First-principles data

crystal  system  theory  remark  initial-state In 1s binding-energy shift (relative to its element's mean in the defect-free film) [eV]  initial-state In 1s binding-energy shift (relative to the same atom without the defect) [eV]
a-InGaZnO4 at a low density of 4.75 g/cm³  In atom (bonded to 5 O; to 4 O without the defect; 2.72 Å from the defect) at interstitial H (charge -1; as a hydroxyl; nearest metals Zn at 2.4 Å, In at 2.7 Å, Ga at 3.0 Å, Zn at 3.4 Å and Zn at 4.0 Å)  DFT (r2SCAN)  not checked against measurements; a learned potential made the glass; metals trap two of the electrons, and in HSE06 such forms are almost never as stable as charge +1; includes a lasting rearrangement of the glass; without the cell's charged background, about 0.2 eV higher per unit of positive charge; with the core hole its sign may differ  -0.22  -0.57